{"compound": "CuGaP2Se6 monolayer, CuInP2S6 structure type", "system": "high-symmetry nonpolar form, at the FE lattice parameters", "method": "r2SCAN", "remark": "not checked against measurements", "energy relative to the polar phase [meV per 10-atom cell]": 148.57}
{"compound": "amorphous oxide with a metal composition of In:Ga:Zn = 1:4:1", "system": "O atom (bonded to 1 In and 2 Ga; 3.18 Å from the defect) at an O vacancy (charge 0; the missing O was bonded to 2 Ga and 1 Zn; nearest metals Zn at 1.3 Å, Ga at 1.5 Å, Ga at 2.9 Å, Ga at 3.2 Å and Ga at 3.3 Å)", "method": "HSE06 on r²SCAN geometries", "remark": "such values missed their lab check; a learned potential made the glass", "¹⁷O quadrupole coupling constant (C_Q) [MHz]": 5.15}